Computed values

r2SCAN meta-GGA gives the Ni_Ru + O_i defect complex in Ru (P63/mmc, hexagonal) (96-atom host supercell, defects separated by 1.79 Å, no host atom adjacent to both, 3 ruthenium atoms next to the oxygen) a V_rel(pair) − ΣV_rel(isolated defects) of -1.0 Å³, a maximum displacement d_max of the host atoms of 0.30 Å, a Bader charge on Ni of 0.23 e, a minimum Ni-Ru distance of 2.48 Å, a Ni off-site displacement of 0.30 Å and a Bader charge on O of -0.96 e. r2SCAN meta-GGA gives the C-N pair (C off-centre on a vacant Ni site and N off-centre on a vacant Ni site) in NiSi (Pnma) (MnP type structure, 96-site supercell, 5.17 Å apart, on lattice sites 4.08 Å apart, sharing no host neighbours, C beside 4 Si and 1 Ni, N beside 3 Si and 1 Ni) a V_rel(pair) − ΣV_rel(isolated defects) of 0.2 Å³, a maximum displacement d_max of the host atoms of 0.67 Å, a Bader charge on C of -2.53 e, a minimum C-Si distance of 1.89 Å, a C off-site displacement of 0.91 Å and a Bader charge on N of -2.18 e. r2SCAN meta-GGA predicts that the Ti_Co + O_i defect complex in Co (Fm-3m, cubic) (108-site supercell, 3.96 Å separation, 1 shared host neighbour, O coordinated by 6 Co, antiparallel moments) has a V_rel(pair) − ΣV_rel(isolated defects) of 0.0 Å³, a maximum displacement d_max of the host atoms of 0.18 Å, a Bader charge on Ti of 1.32 e, a minimum Ti-Co distance of 2.44 Å, a Ti off-site displacement of 0.03 Å and a Bader charge on O of -1.16 e. r2SCAN meta-GGA gives interstitial C paired with interstitial N in RuAl (Pm-3m, cubic) (CsCl type structure, 108-site supercell, 3.02 Å apart, sharing 2 host neighbours, C beside 2 Al and 4 Ru, N beside 2 Al and 4 Ru) a V_rel(pair) − ΣV_rel(isolated defects) of 0.1 Å³, a maximum displacement d_max of the host atoms of 0.44 Å, a Bader charge on C of -1.54 e, a minimum C-Al distance of 1.93 Å, a Bader charge on N of -1.68 e and a minimum N-Al distance of 1.84 Å. r2SCAN meta-GGA gives the substitutional Mg-Mg pair on Cu sites in Cu (Fm-3m, cubic) (108-site supercell, pair separation 3.54 Å, lattice-site separation 3.57 Å, 4 common host neighbors) a V_rel(pair) − ΣV_rel(isolated defects) of 0.9 Å³, a maximum displacement d_max of the host atoms of 0.09 Å, a Bader charge on Mg of 1.53 e, a minimum Mg-Cu distance of 2.58 Å and a Mg off-site displacement of 0.02 Å. r2SCAN meta-GGA gives the Si-O pair (Si on Cu's site and interstitial O) in CuAl2 (I4/mcm) (θ phase structure, 96-site supercell, 5.62 Å apart, sharing no host neighbours, O beside 4 Al) a V_rel(pair) − ΣV_rel(isolated defects) of 0.1 Å³, a maximum displacement d_max of the host atoms of 0.24 Å, a Bader charge on Si of -2.09 e, a minimum Si-Cu distance of 2.34 Å, a Si off-site displacement of 0.02 Å and a Bader charge on O of -1.82 e.